{"compound": "organosilicate glass (SiCOH) with one methyl group to each Si (modelled as Si22C22O33H66)", "system": "reaction Si-O + H2S → Si-SH + H-O of one molecule with one Si-O bond, at one 1.65 Å bond picked for a low product, with the attacked Si bonded to 3 O and 1 C, and the leaving O to 2 Si at an angle of 128° to the bond", "method": "rev-vdW-DF2 on r2SCAN+rVV10 geometries", "remark": "the same calculation in r2SCAN+rVV10 missed its lab check on reaction energies; the glass is a bond-switching model", "reaction energy (from the free gas and the empty glass, negative if favourable) [eV]": 0.03}
{"compound": "reaction of H2SO4 with MoO2(OH)–OMoO2OH (model compound for MoO3) that cleaves the Mo–O linkage in aqueous solution", "system": "3 additional explicit water molecules, 1 M preassociated etchant, incoming ligand binds to the metal first", "method": "ωB97M-V/SMD//B3LYP-D4", "remark": "this method missed its lab check; includes the metal's uptake of water; the metal may hold too few waters; forms with a further bridge, which can be much lower, were left out", "Gibbs energy of the product complex relative to the separated reactants (25 °C) [kJ/mol]": 15.6}
{"compound": "amorphous Ga-Zn-O with Ga:Zn = 2:1", "system": "O atom (bonded to 3 Ga at 1.87 to 1.92 Å) (the higher in coupling of 2 such), melt-quench model no. 7, without defects", "method": "HSE06 on r2SCAN geometries", "remark": "such values missed their lab check; a learned potential made the glass", "quadrupole coupling C_Q of ¹⁷O [MHz]": 6.15}
{"compound": "Ge(100) (2×1) surface with two H per dimer, one on each dimer atom", "system": "reaction Ge-H* + ZrCl4 → Ge-ZrCl3* + HCl (ligand exchange on a hydrogen-ended surface), in-plane supercell area 1.28 nm²", "method": "transition-state theory on ωB97M-V//r2SCAN+rVV10", "remark": "not checked against measurements; the products lie above the transition state", "log10 of the rate of crossing the barrier in s⁻¹ (from the gas at 1 Torr, per free site, 100 °C)": -11.5, "log10 of the rate of crossing the barrier in s⁻¹ (from the gas at 1 Torr, per free site, 200 °C)": -8.7, "log10 of the rate of crossing the barrier in s⁻¹ (from the gas at 1 Torr, per free site, 300 °C)": -6.8, "log10 of the rate of crossing the barrier in s⁻¹ (from the gas at 1 Torr, per free site, 400 °C)": -5.5, "log10 of the rate constant of crossing the barrier in s⁻¹ (from the adsorbed state, 100 °C)": -8.6, "log10 of the rate constant of crossing the barrier in s⁻¹ (from the adsorbed state, 200 °C)": -4.0}
{"compound": "EtCpH adsorbed on Al/Ru-terminated RuAl(110)", "system": "EtCpH: 1-ethylcyclopentadiene", "method": "optB88-vdW//rev-vdW-DF2", "remark": "the same calculation in rev-vdW-DF2 missed its lab check on binding energies", "harmonic free energy of adsorption at 10 Pa (200 °C) [eV]": -0.63, "harmonic free energy of adsorption at 10 Pa (300 °C) [eV]": -0.33, "harmonic free energy of adsorption at 10 Pa (400 °C) [eV]": -0.03}
{"compound": "Y2O3(s)", "space_group": "Ia-3", "system": "etch reaction 1/2 Y2O3(s) + 3 HCl(g) + PEt3(g) → YCl3(PEt3)(g) + 1.5 H2O(g)", "method": "rev-vdW-DF2//r2SCAN+rVV10", "remark": "only r2SCAN+rVV10 has a lab check's verdict", "overall reaction energy per atom removed [eV]": -0.35}
{"compound": "decomposition of *(CH3)2NNH2 to *N(CH3)2 and *NH2 on C2H5-modified Ru(0001) (C2H5 coverage 4.9 nm⁻²)", "system": "slab cell with a surface area of 1.02 nm²", "method": "optB88-vdW//rev-vdW-DF2", "remark": "the same calculation in rev-vdW-DF2 missed its lab check on clean surfaces' barriers; the layer has a lower arrangement that the search missed; the barrier may be too high, as the path starts above the reactants' lowest state; the search may have missed a lower arrangement of the layer", "activation barrier from the adsorbed reactant [eV]": 0.60, "energy of the transition state less that on the clean surface, both relative to the gas [eV]": 1.10}
{"compound": "transition-state structure for O diffusing into ZrSi2(021) (Si termination)", "system": "axes c < a < b, 1.6 O atoms/nm², between its most stable site up to 2.58 Å deep and that 2.58 to 5.16 Å deep", "method": "rev-vdW-DF2", "height of O above the clean surface's top atoms [Å]": -3.48, "distance from O to the nearest Si [Å]": 1.67, "distance from O to the nearest Zr [Å]": 2.08, "Bader charge of O [e]": -1.56}
{"compound": "Ti-N scission by HF2⁻ at an oxidized Ti nitride surface (aqueous, cluster model TiF3-NH2)", "system": "3 extra explicit H2O, [etchant] = 1 M, incoming ligand coordinates to the metal first", "method": "r2SCAN-D4/SMD//B3LYP-D4", "remark": "this method missed its lab check; another path, with a much lower barrier, may be taken instead; the metal has fewer neighbors than in many solids, so may react far more easily than its film; the metal may hold too few waters; ωB97M-V's barriers on metals are below measured ones", "Gibbs energy barrier at 25 °C (largest rise from the reactants or any minimum reached first) [kJ/mol]": 46.4, "log10 of the Eyring rate per bond in s⁻¹ (25 °C, 1 mol/L of etchant)": 4.7}
{"compound": "hydroxylated β-Ga2O3(010) surface (5.8 terminal OH nm⁻², 5.8 bridging OH nm⁻²)", "system": "reaction O-H* + SnI4 → O-SnI3* + HI (first ligand exchange), in-plane supercell area 1.37 nm²", "method": "RPBE//r2SCAN+rVV10", "remark": "r2SCAN+rVV10 missed its lab check on barriers; a higher saddle may lie on the way", "activation barrier (largest rise from a minimum to a saddle) [eV]": 0.93, "reverse barrier (largest rise from a minimum to a saddle) [eV]": 0.19}
{"compound": "SiH3 adsorbed on Si-terminated tetragonal WSi2(112) precovered with 18.5 W per nm²", "system": "1.24 nm² cell", "method": "RPBE//rev-vdW-DF2", "remark": "the same calculation in rev-vdW-DF2 missed its lab check on clean surfaces; an adsorbed state may be short-lived; the layer is metastable", "formation energy (against SiH4(g) and H2(g)) [eV]": -2.38}
{"compound": "an O vacancy near the interface of amorphous HfO2 on amorphous In2O3", "system": "2.0 Å into the amorphous HfO2 from interface 1, at a site bonded to 3 Hf + 1 In", "method": "TASK", "remark": "one site in one model; one charge is only metastable; a lower state of another sort isn't counted; not converged with the cell's size; a lower structure may be missing; the same calculation in HSE06 missed its lab check", "transition level above valence band of amorphous In2O3 (+2/0) [eV]": 2.66}
{"compound": "GaN", "system": "Mg–vacancy defect pair (Mg_Ga–V_N), total spin moment of 1 μB in the +1 charge state and 0 μB in the 0 charge state", "method": "DD-r2SCAN", "remark": "one charge is never the lowest (negative U); such barriers missed their lab check, and real ones can be far lower", "classical capture barrier from the configuration-coordinate curves (electron capture at charge +1) [eV]": 0.74, "Marcus capture barrier (electron capture at charge +1) [eV]": 0.77, "Marcus capture barrier (hole capture at charge 0) [eV]": 0.00}
{"compound": "SiC", "space_group": "P63mc", "system": "Mo on Si's site at the Si core of the Frank partial of vacancy type, 4H polytype, Burgers vector 1/4[0001], line along ⟨11-20⟩, fault plane (0001), lowest core structure found, one defect per 12.3 Å of line", "method": "r²SCAN", "remark": "this method missed its lab check in Si", "binding energy to the dislocation (positive if they attract, charge 0) [eV]": 1.42, "binding energy to the dislocation (positive if they attract, charge +2) [eV]": 1.57, "binding energy to the dislocation (positive if they attract, charge +1) [eV]": 1.51}
{"compound": "α-cristobalite SiO2(101) with 4.9 single silanols per nm²", "system": "reaction O-Co(C5H5)* + NH3 → O-Co(NH2)* + CpH (co-reactant's ligand exchange; following O-H* + CoCp2 → O-Co(C5H5)* + CpH; the grafted Co is bonded to one O and one OH of the surface), 1.63 nm² cell", "method": "transition-state theory on rev-vdW-DF2//r2SCAN+rVV10", "remark": "r2SCAN+rVV10 missed its lab check on barriers; a spin crossing wasn't calculated; its electronic state is in doubt; the products lie above the transition state; the reference surface isn't in its lowest form", "log10 of the rate of crossing the barrier in s⁻¹ (from the gas at 1 Torr, per free site, 400 °C)": -1.9}
{"compound": "P substituted at the Ta position in non-crystalline Ta50N32O18", "system": "unweighted average over sites", "method": "PBEsol on r2SCAN geometries", "remark": "not checked against measurements; a learned potential made the glass", "substitution energy (against bulk P and bulk Ta) [eV]": 1.14}